According to r²SCAN, orthorhombic TaTiNb5Pd [No. 71] (under uniaxial strain of +1.2% in the [100] direction) has a D(E) averaged from about 0.2 eV below to about 0.2 eV above EF of 1.273 states/eV per atom, a strain energy Es of 0.985 meV per atom and a uniaxial stress (tension positive) of 1.458 GPa. According to WC, trigonal VNb2Si2C5 [No. 156] has a D(E) averaged from about 0.2 eV below to about 0.2 eV above EF of 0.543 states/eV per atom. According to r²SCAN, BaRhTeO6 [P312] (remark: doubtful: the average over energy may be far from the value at the Fermi level itself, and can even change the other way) has a D(E) averaged from about 0.2 eV below to about 0.2 eV above EF of 0.508 states/eV per atom. At the GGA-PBEsol level, tetragonal YPt2Ge2 [No. 129] (lattice parameters set to UPt2Ge2 values) shows a D(E) averaged from about 0.2 eV below to about 0.2 eV above EF of 0.531 states/eV per atom. According to HSE, Eu3MgPt4 [P4/mmm] (remark: doubtful) has a D(E) averaged from about 0.2 eV below to about 0.2 eV above EF of 0.308 states/eV per atom. According to PBEsol+SOC, CrNbZn4 [F-43m] has a D(E) averaged from about 0.2 eV below to about 0.2 eV above EF of 0.371 states/eV per atom, a largest single-site spin moment (m_max) of 2.335 Bohr magnetons and a magnitude of the largest atomic orbital magnetic moment of 0.029 Bohr magnetons. At the r²SCAN level, beta1-Cu3Al [No. 225] shows a D(E) averaged from about 0.2 eV below to about 0.2 eV above EF of 0.254 states/eV per atom and an average Fermi velocity of 12.30 10⁵ m/s. At the GGA-PBEsol level, tetragonal TiW2CrN2 [No. 99] shows a D(E) averaged from about 0.2 eV below to about 0.2 eV above EF of 0.321 states/eV per atom. According to optPBE-vdW, monoclinic Zr2STe3 [No. 6] (lattice parameters set to Ti2STe3 values) has a D(E) averaged from about 0.2 eV below to about 0.2 eV above EF of 0.326 states/eV per atom. At the r²SCAN level, orthorhombic ZrIr2Si [No. 63] (-1.5% isotropic strain within the (010) plane) shows a D(E) averaged from about 0.2 eV below to about 0.2 eV above EF of 0.547 states/eV per atom, a strain energy Es of 10.51 meV per atom and an average in-plane stress (σxx + σyy)/2 (tensile > 0) of -7.280 GPa. According to LDA (VWN), orthorhombic Ti2VSi3 [No. 38] (-0.5% isotropic strain within the (010) plane) has a D(E) averaged from about 0.2 eV below to about 0.2 eV above EF of 0.677 states/eV per atom. According to TASK, tetragonal MnTiMoCo [No. 99] (remark: doubtful) has a D(E) averaged from about 0.2 eV below to about 0.2 eV above EF of 0.555 states/eV per atom, an average Fermi velocity of 4.033 10⁵ m/s, a spin polarisation in the vicinity of the Fermi level of -25.03 % and a largest single-site spin moment (m_max) of 3.191 Bohr magnetons.